Computed values

## Al1 Hf1 Rh4 Zn2 [P4/mmm, #123]
r²SCAN+SOC results
near-Fermi-level density of states (DOS, window half-width ≈ 0.4 eV): 0.234 states/eV per atom

## beta-Mn-type Mo₃Al₂C
AM05 results
near-Fermi-level density of states (DOS, window half-width ≈ 0.4 eV): 0.674 states/eV per atom

## Ga1 In1 Sr1 Zn2 [I4mm, #107]
HSE06 hybrid DFT results
near-Fermi-level density of states (DOS, window half-width ≈ 0.4 eV): 0.307 states/eV per atom

## LuPdAl [P31m], Ag substituting for Pd (6-fold site), 1 in 9
rev-vdW-DF2 results
near-Fermi-level density of states (DOS, window half-width ≈ 0.4 eV): 0.597 states/eV per atom

## Ga2 Hf1 Zr2 [P4/mbm, #127], aluminum replacing gallium, 1/12 substitution
r²SCAN+SOC results
near-Fermi-level density of states (DOS, window half-width ≈ 0.4 eV): 0.969 states/eV per atom

## Mo3 V1 [Fm3̄m, #225]
DFT (PBEsol) results
near-Fermi-level density of states (DOS, window half-width ≈ 0.4 eV): 0.548 states/eV per atom

## Hf1 Si8 Ti2 Zr1 [Pm, #6]
r2SCAN meta-GGA results
near-Fermi-level density of states (DOS, window half-width ≈ 0.4 eV): 0.257 states/eV per atom

## HfLi2Au2Hg [Cm]
r2SCAN meta-GGA results
near-Fermi-level density of states (DOS, window half-width ≈ 0.4 eV): 0.371 states/eV per atom
Hill-averaged shear modulus GH: 21.98 GPa
aggregate Young's modulus Y (VRH): 59.11 GPa
highest zone-center phonon frequency of the computed cell: 387.6 1/cm
Poisson's ratio (Voigt–Reuss–Hill average): 0.345
vL (polycrystal): 2.761 km/s

## NbMoO4 [I-4m2], neutral O vacancy (next to 1 Mo and 2 Nb), 30-atom cell
r2SCAN meta-GGA results
near-Fermi-level density of states (DOS, window half-width ≈ 0.4 eV): 0.241 states/eV per atom

## A15 Ta₃Au, vanadium replacing gold, 1/8 substitution
r²SCAN+rVV10 results
near-Fermi-level density of states (DOS, window half-width ≈ 0.4 eV): 0.963 states/eV per atom

## Rh3 Ti1 [P6₃/mmc, #194], gold replacing rhodium, 1/18 substitution
HSE06 hybrid DFT results
near-Fermi-level density of states (DOS, window half-width ≈ 0.4 eV): 0.607 states/eV per atom

## TiTaCr4 [F-43m]
TM results
near-Fermi-level density of states (DOS, window half-width ≈ 0.4 eV): 0.725 states/eV per atom

## C2 Hf1 W2 [R3̄m, #166], neutral tungsten self-interstitial, 35 atoms per supercell
DFT (PBEsol) results
near-Fermi-level density of states (DOS, window half-width ≈ 0.4 eV): 0.435 states/eV per atom

## A15 niobium-germanium
HSE06 hybrid DFT results
near-Fermi-level density of states (DOS, window half-width ≈ 0.4 eV): 0.888 states/eV per atom

## Ba2 Ga4 Sn1 Zn3 [P4̄m2, #115], neutral gallium vacancy (site 1 of 3), 30 atoms per supercell
DFT (PBEsol) results
near-Fermi-level density of states (DOS, window half-width ≈ 0.4 eV): 0.370 states/eV per atom

## Ag1 Cu2 Pd3 [P3̄m1, #164], neutral palladium-on-silver antisite, 54 atoms per supercell
r²SCAN+SOC results
near-Fermi-level density of states (DOS, window half-width ≈ 0.4 eV): 0.519 states/eV per atom

## L12 CrPt₃, indium replacing chromium, 1/8 substitution
LDA (VWN) results
near-Fermi-level density of states (DOS, window half-width ≈ 0.4 eV): 1.109 states/eV per atom
spin polarization near EF: 58.08 %
maximum site-projected spin moment: 2.659 Bohr magnetons

## Al4 Co1 Ir2 La1 [R3̄m, #166], neutral aluminum vacancy (13-fold site), 32 atoms per supercell
r²SCAN+SOC results
near-Fermi-level density of states (DOS, window half-width ≈ 0.4 eV): 0.493 states/eV per atom

## As1 Cu3 Te4 [I4̄2m, #121], neutral arsenic-on-tellurium antisite, 32 atoms per supercell
r2SCAN meta-GGA results
near-Fermi-level density of states (DOS, window half-width ≈ 0.4 eV): 0.403 states/eV per atom

## Sc3Cu4Sn2 [P31m], neutral Sc vacancy, 27-atom cell
HSE06 hybrid DFT results
near-Fermi-level density of states (DOS, window half-width ≈ 0.4 eV): 0.448 states/eV per atom

## Zr3V3C [Fd-3m], Ti substituting for V (site 1 of 2), 1 in 12
r2SCAN meta-GGA results
near-Fermi-level density of states (DOS, window half-width ≈ 0.4 eV): 1.268 states/eV per atom

## In3 O2 Sr7 [P2/m, #10], iron replacing indium (next to 2 In and 10 Sr), 1/6 substitution
DFT (PBEsol) results
near-Fermi-level density of states (DOS, window half-width ≈ 0.4 eV): 0.580 states/eV per atom
spin polarization near EF: -19.80 %
total magnetic moment per cell: 3.226 Bohr magnetons
maximum site-projected spin moment: 2.969 Bohr magnetons

## Pd2 Ti1 Zn3 [P4mm, #99], lithium replacing zinc (next to 5 Pd, 1 Ti and 8 Zn), 1/12 substitution
r2SCAN meta-GGA results
near-Fermi-level density of states (DOS, window half-width ≈ 0.4 eV): 0.455 states/eV per atom
spin polarization near EF: 5.97 %
maximum site-projected spin moment: 0.612 Bohr magnetons

## S7 Se1 Sn3 Ta1 [P3m1, #156], antimony replacing tantalum, 1/4 substitution
optB88-vdW results
near-Fermi-level density of states (DOS, window half-width ≈ 0.4 eV): 0.156 states/eV per atom

## Ti4CoCu3 [P4mm], Mg substituting for Ti (site 1 of 3), 1 in 16
DFT (PBEsol) results
near-Fermi-level density of states (DOS, window half-width ≈ 0.4 eV): 0.954 states/eV per atom
spin polarization near EF: -4.56 %
total magnetic moment per cell: 0.900 Bohr magnetons
maximum site-projected spin moment: 0.292 Bohr magnetons

## S4 Se4 Sn3 Ta1 [P2/m, #10]
r²SCAN+D3(BJ) results
near-Fermi-level density of states (DOS, window half-width ≈ 0.4 eV): 0.163 states/eV per atom

## Co1 Ru3 Sc2 [R3̄m, #166], iron replacing cobalt, 1/4 substitution
DFT (PBEsol) results
near-Fermi-level density of states (DOS, window half-width ≈ 0.4 eV): 1.045 states/eV per atom
spin polarization near EF: -16.15 %
total magnetic moment per cell: 3.218 Bohr magnetons
maximum site-projected spin moment: 1.951 Bohr magnetons

## Cu2 P3 Zr2 [P1̄, #2]
HSE06 hybrid DFT results
near-Fermi-level density of states (DOS, window half-width ≈ 0.4 eV): 0.283 states/eV per atom

## Mo1 Ti1 [Pmmn, #59], neutral titanium-on-molybdenum antisite (8-fold site), 32 atoms per supercell
HISS results
near-Fermi-level density of states (DOS, window half-width ≈ 0.4 eV): 0.669 states/eV per atom

## L12 TiPd3 [Pm-3m], Nb substituting for Ti, 1 in 8
HSE06 hybrid DFT results
remark: doubtful
near-Fermi-level density of states (DOS, window half-width ≈ 0.4 eV): 0.661 states/eV per atom

## Ge1 La1 Se1 Y1 [R3m, #160], neutral germanium-on-selenium antisite, 28 atoms per supercell
MGGAC results
near-Fermi-level density of states (DOS, window half-width ≈ 0.4 eV): 0.447 states/eV per atom

## Co1 Ni3 Ru3 [Imm2, #44]
r2SCAN meta-GGA results
near-Fermi-level density of states (DOS, window half-width ≈ 0.4 eV): 1.146 states/eV per atom
spin polarization near EF: -20.75 %
maximum site-projected spin moment: 2.062 Bohr magnetons